{"formula": "ferroferric oxide (Fe3O4)", "sg": "Amm2", "case": "iron-site zirconium (ZrFe) (site 1 of 2), 1 out of 18", "xc": "GGA-PBEsol", "remark": "doubtful: it relaxed to a cell whose proportions differ from the given one's by over 8%", "substitutional energy [eV]": -6.2}
{"formula": "C15 TiCo2", "sg": "Fd-3m", "case": "Be substituting for Co, 1 in 16", "xc": "HSE06", "substitutional energy [eV]": -1.5}
{"formula": "chalcopyrite silver aluminium selenide", "case": "selenium-site carbon (CSe), 1 out of 16", "xc": "TPSS", "remark": "doubtful: it includes the strain energy of another functional's geometry", "substitutional energy [eV]": 4.2}
{"formula": "Mo3V4", "sg": "R-3m", "case": "vanadium-site titanium (Ti(V)) (site 1 of 2), 1 out of 16", "xc": "TM", "remark": "doubtful: it includes the strain energy of another functional's geometry", "substitutional energy [eV]": 0.3}
{"formula": "monoclinic barium bismuthate", "sg": "C2/m", "case": "bismuth-site tungsten (WBi) (site 2 of 2), 1 out of 6", "xc": "GGA-PBEsol", "substitutional energy [eV]": -5.4}
{"formula": "NbO6Pb2Ti", "sg": "P4/mmm", "case": "lead-site antimony (SbPb), 1 out of 8", "xc": "LDA", "remark": "doubtful: it includes the strain energy of another functional's geometry", "substitutional energy [eV]": 1.8}
{"formula": "wurtz-stannite Ag2CdS4Sn", "case": "silver-site lead (PbAg), 1 out of 8", "xc": "r²SCAN+SOC", "remark": "doubtful: it includes the strain energy of another functional's geometry", "substitutional energy [eV]": 0.9}
{"formula": "ordered Mg0.5Cd0.5S0.75Te0.25", "sg": "P3m1", "case": "tellurium-site selenium (SeTe), 1 out of 4", "xc": "SevenNet-l3i5 (machine-learned potential)", "substitutional energy [eV]": -0.7}
{"formula": "TaNb2N3", "sg": "Imm2", "case": "C substituting for N (site 4 of 4), 1 in 12", "xc": "HSE06", "remark": "doubtful: it includes the strain energy of another functional's geometry", "substitutional energy [eV]": 1.9}
{"formula": "6H-Ba4O9Ta2", "sg": "P63/m", "case": "tantalum-site cadmium (CdTa), 1 out of 4", "xc": "SevenNet-0 (machine-learned potential)", "substitutional energy [eV]": 11.5}
{"formula": "As2Au3CsRb2", "sg": "R-3m", "case": "gold-site silver (AgAu), 1 out of 12", "xc": "PET-OMat-S (machine-learned potential)", "substitutional energy [eV]": 0.4}
{"formula": "Cr4ZnC2P", "sg": "P-6m2", "case": "In substituting for Zn, 1 in 4", "xc": "PET-OMat-S (machine-learned potential)", "substitutional energy [eV]": 0.0}